{"compound": "reaction MoCl5(g) + 13/4 SiH4(g) → MoSi2(s) + 5/4 SiCl4(g) + 13/2 H2(g)", "method": "ωB97M-V with measured sublimation enthalpies and rev-vdW-DF2's formation energy of the solid", "remark": "this method missed its lab check", "reaction enthalpy ΔH at T = 298 K [eV]": -6.85}
{"compound": "N_O in amorphous In-Ga-Zn-O (In:Ga:Zn = 2:2:1)", "system": "charge -1, as a nitride ion, with N bonded to Ga at 1.94 Å, In at 2.12 Å, In at 2.13 Å, In at 2.30 Å", "method": "r2SCAN", "remark": "a learned potential made the glass", "highest harmonic LVM wavenumber of the defect in a rigid host [cm-1]": 624, "Bader charge of that N [e]": -1.53}
{"compound": "bond scission of adsorbed CH2CHC(C)O that gives CHCHC(C)O* and H* on molybdenum (321)", "method": "harmonic transition-state theory on r2SCAN+rVV10//rev-vdW-DF2", "remark": "the same calculation in rev-vdW-DF2 missed its lab check on barriers", "log10 of the forward rate constant in s⁻¹ at 200 °C": 10.8, "log10 of the forward rate constant in s⁻¹ at 300 °C": 11.1, "log10 of the forward rate constant in s⁻¹ at 400 °C": 11.4, "common logarithm of the rate constant of the back reaction in s⁻¹ per site, at 300 °C and unit coverages": 4.4}
{"compound": "uncovered (111) face of aluminum", "system": "O atom (in CO; bonded to C) of the adsorbed product of the step Mo(CO)6 → Mo(CO)5* + CO*, coverage 0.91 per nm²", "method": "r2SCAN on r2SCAN+rVV10 geometries", "remark": "the product may have lower forms", "Bader charge on O in the ground state [e]": -1.10, "Bader atomic charge q(O) in the core-hole final state, hole charge counted [e]": -0.72, "extra electrons in the adsorbate's Bader volumes with the core hole relative to the ground state (overestimate of charge transfer)": 1.14}